Computed values

compound	space group	functional	remark	magnetic moment [μB/atom]	observed
orthorhombic CoLiMnO4	Imma, orthorhombic	GGA-PBE	-	0.0	-
monoclinic Ac4K3Se8Tl	C2/m, monoclinic	r2SCAN+rVV10	-	0.0	-
orthorhombic Ge4LiP3	Amm2, orthorhombic	GGA-PBE	-	0.0	-
cubic MgS4Sm2	Fd-3m, cubic	GGA-PBE	4f moments left out	0.0	-
tetragonal Ba2CuLiN2	P4_2/mnm, tetragonal	r²SCAN	-	0.0	-
cubic AlCoNbRh	F-43m, cubic	r²SCAN	-	0.5	-
tetragonal BBiCu2S4	I-42m, tetragonal	r²SCAN	-	0.0	-
orthorhombic FeO3V	Pnma, orthorhombic	r²SCAN	-	0.0	FeO3V (phase not stated): saturation moment per atom = 0.03 μB (4.2 K, at 11 kG, weak net moment, vibrating coil magnetometer)
orthorhombic KO6Pt3	Cmmm, orthorhombic	r²SCAN	the magnetic order is undecided	0.1	-
hexagonal Rh2SnTe2	P6_3/mmc, hexagonal	r2SCAN+rVV10	-	0.0	-
cubic Cl4Cu3	P-43m, cubic	r²SCAN	-	0.1	-
tetragonal CrO4Ti	I-4m2, tetragonal	r2SCAN+rVV10	the magnetic order is undecided	0.3	-